Formula; System; Functional; Remark; Result
amorphous In-Ga-Zn-O (In:Ga:Zn = 2:3:1); "Zn atom (bonded to 4 O; 2.39 Å from the defect) at interstitial H (charge +1; as a hydroxyl; nearest metals Zn at 2.3 Å, Zn at 2.4 Å, Ga at 2.4 Å, Ga at 2.5 Å and In at 3.0 Å)"; HSE06 on r²SCAN geometries; "such values missed their lab check; a learned potential made the glass"; zinc-67 quadrupolar coupling C_Q 10.8 MHz
amorphous InZnO_x (In/Zn = 2/1); "Zn atom (bonded to 4 O; 2.69 Å from the defect) at interstitial H (charge -1; as a hydroxyl; nearest metals Zn at 2.5 Å, In at 2.6 Å, In at 2.6 Å, Zn at 2.7 Å and In at 2.9 Å)"; DFT (r2SCAN); "such values missed their lab check; a learned potential made the glass; it may ionize in a larger cell; metals trap two of the electrons, and in HSE06 such forms are almost never as stable as charge +1; includes a lasting rearrangement of the glass"; "zinc-67 quadrupolar coupling C_Q 22.8 MHz; η_Q 0.14"
amorphous In-Ga-Zn-O (In:Ga:Zn = 1:3:6); "Zn atom (bonded to 4 O; 2.94 Å from the defect) at an O vacancy (charge +2; the missing O was bonded to 1 Ga and 2 Zn; nearest metals Zn at 2.3 Å, Zn at 2.4 Å, Ga at 2.5 Å, Zn at 2.9 Å and Ga at 3.0 Å)"; DFT (r2SCAN); "such values missed their lab check; a learned potential made the glass"; "zinc-67 quadrupolar coupling C_Q 29.5 MHz; η_Q 0.72"
amorphous Ga-Zn oxide (Ga:Zn = 1:5); "Zn atom (bonded to 4 O; 2.38 Å from the defect) at interstitial H (charge +1; as a hydroxyl; nearest metals Zn at 2.3 Å, Zn at 2.4 Å, Zn at 2.4 Å, Ga at 2.6 Å and Zn at 3.1 Å)"; DFT (r2SCAN); "such values missed their lab check; a learned potential made the glass; includes a lasting rearrangement of the glass"; "zinc-67 quadrupolar coupling C_Q 10.1 MHz; η_Q 0.44"
amorphous In-Ga-Zn-O (In:Ga:Zn = 2:1:2); Zn atom (bonded to 4 O at 1.92 to 2.04 Å), defect-free, quenched sample 5; HSE06 on r²SCAN geometries; "such values missed their lab check; a learned potential made the glass"; zinc-67 quadrupolar coupling C_Q 21.0 MHz
amorphous In-Zn oxide (In:Zn = 1:5); "Zn atom (bonded to 4 O; 3.86 Å from the defect) at an O vacancy (charge 0; the missing O was bonded to 1 In and 3 Zn; nearest metals Zn at 1.7 Å, Zn at 1.9 Å, Zn at 2.0 Å, In at 2.6 Å and Zn at 3.1 Å)"; HSE06 on r²SCAN geometries; "such values missed their lab check; a learned potential made the glass; it may ionize in a larger cell"; zinc-67 quadrupolar coupling C_Q -38.1 MHz
amorphous InZnO_x (In/Zn = 1/2); Zn atom (bonded to 4 O at 1.93 to 2.03 Å), defect-free, quenched sample 6; HSE06 on r²SCAN geometries; "such values missed their lab check; a learned potential made the glass"; zinc-67 quadrupolar coupling C_Q 17.8 MHz
amorphous InZnO_x (In/Zn = 1/3); Zn atom (bonded to 4 O at 1.89 to 2.00 Å), defect-free, quenched sample 7; DFT (r2SCAN); "such values missed their lab check; a learned potential made the glass"; "zinc-67 quadrupolar coupling C_Q -16.2 MHz; η_Q 0.70"
amorphous GaZnO_x (Ga/Zn = 1/1); "Zn atom (bonded to 3 O and 1 H; to 4 O without the defect; 1.83 Å from the defect) at an O vacancy holding one H (charge +1; as H on metal; the missing O was bonded to 1 Ga and 3 Zn; nearest metals Zn at 1.9 Å, Zn at 1.9 Å, Ga at 2.0 Å, Zn at 2.4 Å and Zn at 3.7 Å)"; LAK on r²SCAN geometries; "such values missed their lab check; a learned potential made the glass"; zinc-67 quadrupolar coupling C_Q 25.1 MHz
amorphous InZnO_x (In/Zn = 1/1); "Zn atom (bonded to 4 O; 3.97 Å from the defect) at an O vacancy holding one H (charge -1; as H on metal; the missing O was bonded to 1 In and 2 Zn; nearest metals Zn at 1.8 Å, In at 2.4 Å, Zn at 2.4 Å, In at 3.4 Å and Zn at 3.7 Å)"; DFT (r2SCAN); "such values missed their lab check; a learned potential made the glass; it may ionize in a larger cell; metals trap two of the electrons, and in HSE06 such forms are almost never as stable as charge +1"; "zinc-67 quadrupolar coupling C_Q -24.8 MHz; η_Q 0.80"
amorphous In-Ga-Zn oxide (In:Ga:Zn = 3:1:2); "Zn atom (bonded to 5 O; to 6 O without the defect; 3.68 Å from the defect) at an O vacancy holding two H (charge +2; as one H on metal and a hydroxyl; the missing O was bonded to 1 In and 2 Zn; nearest metals Zn at 1.9 Å, Zn at 2.0 Å, In at 2.1 Å, In at 3.3 Å and Ga at 3.4 Å)"; DFT (r2SCAN); "such values missed their lab check; a learned potential made the glass"; "zinc-67 quadrupolar coupling C_Q 14.9 MHz; η_Q 0.27"
amorphous In-Ga-Zn-O (In:Ga:Zn = 1:1:2); "Zn atom (bonded to 4 O; 2.24 Å from the defect) at an O vacancy (charge +2; the missing O was bonded to 4 Zn; nearest metals Zn at 1.9 Å, Zn at 2.2 Å, Zn at 2.4 Å, Zn at 2.7 Å and Zn at 2.9 Å)"; LAK on r²SCAN geometries; "such values missed their lab check; a learned potential made the glass"; zinc-67 quadrupolar coupling C_Q 28.5 MHz
amorphous GaZnO_x (Ga/Zn = 2/1); "Zn atom (bonded to 4 O; 3.67 Å from the defect) at an O vacancy (charge +2; the missing O was bonded to 2 Ga and 1 Zn; nearest metals Ga at 2.0 Å, Ga at 2.4 Å, Zn at 2.9 Å, Ga at 3.0 Å and Zn at 3.7 Å)"; DFT (r2SCAN); "such values missed their lab check; a learned potential made the glass; includes a lasting rearrangement of the glass; the sign means little, as η is near 1"; "zinc-67 quadrupolar coupling C_Q 23.8 MHz; η_Q 0.96"
amorphous GaZnO_x (Ga/Zn = 1/2); Zn atom (bonded to 4 O at 1.90 to 2.09 Å), defect-free, quenched sample 3; HSE06 on r²SCAN geometries; "such values missed their lab check; a learned potential made the glass"; zinc-67 quadrupolar coupling C_Q 19.1 MHz
amorphous In-Ga-Zn-O (In:Ga:Zn = 5:1:6); "Zn atom (bonded to 4 O; 3.66 Å from the defect) at an O vacancy holding one H (charge +1; as H on metal; the missing O was bonded to 3 In and 1 Zn; nearest metals Zn at 2.0 Å, In at 2.3 Å, In at 2.4 Å, In at 2.8 Å and In at 2.8 Å)"; LAK on r²SCAN geometries; "such values missed their lab check; a learned potential made the glass; the sign means little, as η is near 1"; zinc-67 quadrupolar coupling C_Q -17.6 MHz
amorphous In-Ga-Zn oxide (In:Ga:Zn = 1:1:4); "Zn atom (bonded to 4 O; 3.79 Å from the defect) at an O vacancy holding two H (charge +2; as one H on metal and a hydroxyl; the missing O was bonded to 1 In, 1 Ga and 2 Zn; nearest metals Ga at 1.9 Å, Zn at 2.0 Å, In at 2.6 Å, Ga at 3.3 Å and Zn at 3.5 Å)"; HSE06 on r²SCAN geometries; "such values missed their lab check; a learned potential made the glass; the structure isn't a minimum in HSE06"; zinc-67 quadrupolar coupling C_Q 15.3 MHz
amorphous In-Zn oxide (In:Zn = 5:1); "Zn atom (neighbours O at 1.96, 1.96, 1.96 and 2.03 Å; nearest metal In at 3.07 Å; 2.4 Å from the defect) at interstitial H (charge +1; as a hydroxyl; nearest metals Zn at 2.4 Å, In at 2.6 Å, In at 2.7 Å, In at 2.8 Å and Zn at 2.8 Å)"; DFT (r2SCAN); "such values missed their lab check; a learned potential made the glass"; "zinc-67 quadrupolar coupling C_Q 17.2 MHz; η_Q 0.21"
amorphous In-Ga-Zn oxide (In:Ga:Zn = 1:2:1); "Zn atom (with a share of the trapped electrons; neighbours O at 2.02, 2.06 and 2.14 Å; nearest metal In at 2.59 Å; 3.03 Å from the defect) at an O vacancy holding one H (charge -1; as H on metal; the missing O was bonded to 1 In, 1 Ga and 1 Zn; nearest metals Ga at 1.8 Å, Zn at 2.1 Å, In at 2.6 Å, Zn at 3.0 Å and Ga at 3.2 Å)"; DFT (r2SCAN); "such values missed their lab check; a learned potential made the glass; it may ionize in a larger cell; metals trap two of the electrons, and in HSE06 such forms are almost never as stable as charge +1"; "zinc-67 quadrupolar coupling C_Q -15.5 MHz; η_Q 0.86"
low-density a-InGaZnO4 (ρ = 4.75 g/cm³); "Zn atom (bonded to 4 O; 3.42 Å from the defect) at an O vacancy holding one H (charge -1; as H on metal; the missing O was bonded to 2 In, 1 Ga and 1 Zn; nearest metals In at 1.7 Å, Ga at 2.0 Å, In at 2.4 Å, Zn at 2.7 Å and Zn at 3.4 Å)"; DFT (r2SCAN); "such values missed their lab check; a learned potential made the glass; it may ionize in a larger cell; metals trap two of the electrons, and in HSE06 such forms are almost never as stable as charge +1"; "zinc-67 quadrupolar coupling C_Q -29.3 MHz; η_Q 0.64"
amorphous In-Ga-Zn-O (In:Ga:Zn = 1:3:2); "Zn atom (bonded to 4 O; to 5 O without the defect; 3.29 Å from the defect) at an O vacancy holding one H (charge +1; as H on metal; the missing O was bonded to 2 Ga and 1 Zn; nearest metals Ga at 1.8 Å, Zn at 2.0 Å, Ga at 2.8 Å, Zn at 3.3 Å and Ga at 3.5 Å)"; LAK on r²SCAN geometries; "such values missed their lab check; a learned potential made the glass; includes a lasting rearrangement of the glass"; zinc-67 quadrupolar coupling C_Q -41.0 MHz
amorphous In-Ga-Zn oxide (In:Ga:Zn = 3:2:1); Zn atom (bonded to 6 O at 2.08 to 2.47 Å), defect-free, quenched sample 5; DFT (r2SCAN); "such values missed their lab check; a learned potential made the glass"; "zinc-67 quadrupolar coupling C_Q 20.1 MHz; η_Q 0.19"
amorphous In-Ga-Zn-O (In:Ga:Zn = 2:1:3); "Zn atom (bonded to 4 O; 3.98 Å from the defect) (the lower in coupling of 2 such) at an O vacancy (charge +2; the missing O was bonded to 3 In and 1 Zn; nearest metals In at 2.2 Å, Zn at 2.4 Å, In at 2.4 Å, In at 2.5 Å and Zn at 2.8 Å)"; DFT (r2SCAN); "such values missed their lab check; a learned potential made the glass"; "zinc-67 quadrupolar coupling C_Q 21.6 MHz; η_Q 0.83"
amorphous GaZnO_x (Ga/Zn = 5/1); "Zn atom (bonded to 4 O; 3.02 Å from the defect) at interstitial H (charge -1; as a hydroxyl; nearest metals Ga at 2.4 Å, Ga at 2.5 Å, Ga at 2.5 Å, Ga at 2.7 Å and Ga at 2.9 Å)"; LAK on r²SCAN geometries; "such values missed their lab check; a learned potential made the glass; metals trap two of the electrons; includes a lasting rearrangement of the glass"; zinc-67 quadrupolar coupling C_Q -13.9 MHz
amorphous In-Ga-Zn oxide (In:Ga:Zn = 4:2:3); "Zn atom (bonded to 3 O and 1 H; to 4 O without the defect; 2.13 Å from the defect) at an O vacancy with one H 2.7 Å away (charge -1; as H on metal; the missing O was bonded to 1 In, 1 Ga and 1 Zn; the metals nearest to the vacant site are Zn at 1.8 Å, In at 1.8 Å, In at 2.8 Å, In at 2.9 Å and Ga at 3.1 Å)"; DFT (r2SCAN); "such values missed their lab check; a learned potential made the glass; metals trap two of the electrons, and in HSE06 such forms are almost never as stable as charge +1"; "zinc-67 quadrupolar coupling C_Q -46.3 MHz; η_Q 0.68"
amorphous In-Ga-Zn-O (In:Ga:Zn = 5:1:3); "Zn atom (bonded to 5 O; 2.96 Å from the defect) at interstitial H (charge +1; as a hydroxyl; nearest metals Ga at 2.3 Å, In at 2.5 Å, Ga at 2.8 Å, In at 2.9 Å and Zn at 3.0 Å)"; HSE06 on r²SCAN geometries; "such values missed their lab check; a learned potential made the glass; includes a lasting rearrangement of the glass"; zinc-67 quadrupolar coupling C_Q -23.6 MHz